Formula, Symmetry, System, experimental value, Method, Remark, Calculated Eg [eV]
LaAlBr₆, "Fm3̄m, no. 225", -, -, DD-RSH-CAM, -, 5.0
YNi₃Al₂, "Cmmm, no. 65", -, -, HISS, -, 0.0
Ti₃Mo, "Immm, no. 71", -, -, HISS, -, 0.0
BaPH, "R3m, no. 160", -, -, hybrid DFT (HSE06), -, 1.5
layered hexagonal MgMoN₂, -, (112̄0)-plane biaxial strain: +0.8%, -, HSE03, -, 1.1
In₃P₂Bi, "I4̄m2, no. 119", -, -, DFT (r2SCAN), -, 0.0
ordered Hf₂Se₀.₅S₀.₅, "P6̄m2, no. 187", -, -, DFT-PBEsol, -, 0.0
MgTaAu₂, "I4/mmm, no. 139", -, -, hybrid DFT (HSE06), -, 0.0
Mg2ZnSeTe2, I-4m2, -, -, HISS, -, 2.8
YZn2, Imma, -, -, HSEsol, -, 0.0
BaPtInSn₂, "Imm2, no. 44", "ε_biax = +1.6% in the (001) plane, all other strains zero", -, hybrid DFT (HSE06), -, 0.0
Zr₂N₂O, "I4/mmm, no. 139", (001)-plane biaxial strain: +1.6%, -, DFT (r2SCAN), -, 1.9
Sc₂NiAl, "Pmm2, no. 25", -, -, optB86b-vdW, -, 0.0
IrNi5, Cmmm, -2.25% biaxial strain in the (010) plane, -, r²SCAN+rVV10, -, 0.0
TiMoRuPt, Ama2, -, -, DFT (r2SCAN), -, 0.0
InGa₂Al₂Sb₅, "I4̄m2, no. 119", -, -, hybrid DFT (HSE06), -, 1.0
Ga3Al3TeSe2S3, P31m, -1% biaxial strain in the (0001) plane, -, HSE06+D3(BJ), -, 1.8
LiAgGa2S4, I-42m, -, -, hybrid DFT (HSE06), -, 2.6
Rb₂KTlI₄, "P2/m, no. 10", "+2.4% uniaxial deformation along [100], cell otherwise fixed", -, DFT-PBEsol, -, 3.4
CdHgZn₂Te₂Se₂, "P2, no. 3", -, -, vdW-DF-cx, -, 0.3
ordered In₀.₈Al₀.₂As, "I4̄, no. 82", -, -, GW (G0W0@HSE06), -, 0.9
MnCo₃Ga₄, "P4/mmm, no. 123", uniaxial strain ε = +3% along [001], -, hybrid DFT (HSE06), -, 0.0
HgZnSeTe, "P3m1, no. 156", -, -, hybrid DFT (HSE06), -, 0.2
Sr₂AsBr, "R3̄m, no. 166", (0001)-plane biaxial strain: +1.2%, -, PBE0, -, 2.7
AlBP2, R3m, at 1.5 GPa, -, TASK, -, 1.1
Mg₃BeN₂O, "P4/mmm, no. 123", -, -, B3LYP, -, 2.9
Rb2GeF4Br2, I4/mmm, "+2.25% biaxial strain in the (100) plane, other dimensions held", -, B3PW91, -, 5.7
CaC2N2Se2, C2/c, -, -, LMBJ, -, 3.9
paramontroseite VO₂, "Pnma, no. 62", "ε_biax = +2.4% in the (010) plane, all other strains zero", unstrained VO2 (P21/c): band gap 0.6 eV (298 K), hybrid DFT (HSE06), doubtful, 1.2
Zr3Sc3Ru2Au4, I4/mmm, -, -, HISS, -, 0.0
GaAl₂As₃, "Cmc2₁, no. 36", at the lattice parameters of GaAl₂P₃, -, hybrid DFT (HSE06), -, 2.1
TiSiC2, P-4m2, at 3 GPa, -, DFT (r2SCAN), -, 0.8